{"formula": "NiPd", "sg": "Cmcm", "xc": "r2SCAN", "total magnetic moment per atom [Bohr magnetons per atom]": 0.56}
{"formula": "HfCoIn", "sg": "Cmcm", "xc": "r2SCAN", "plasma energy ħω_p [eV]": 4.30, "root mean square (RMS) electron velocity on the Fermi surface [×10⁵ m/s]": 6.01, "product of resistivity and mean free path [×10⁻¹⁶ Ω m²]": 16.9, "lowest free-carrier plasma energy [eV]": 2.44, "largest intraband plasma frequency [eV]": 5.30, "figure of merit ρλ along the optimal transport axis [×10⁻¹⁶ Ω m²]": 13.1}
{"formula": "C12H13ClO4", "sg": "P-1, #2", "xc": "r²SCAN+rVV10 shifted to the HSE06 gap", "long-wavelength index of refraction": 1.76, "optical dielectric constant": 3.11, "n at 589 nm": 1.82, "long-wavelength Δn": 0.299, "double refraction for 589 nm light": 0.369, "Abbe number (νd)": 17}
{"formula": "C9H13ClN2O2", "sg": "P-1, #2", "xc": "r²SCAN+rVV10", "elastic constant C45 [GPa]": -0.2, "elastic constant C46 [GPa]": 1.0, "elastic constant C56 [GPa]": -0.4}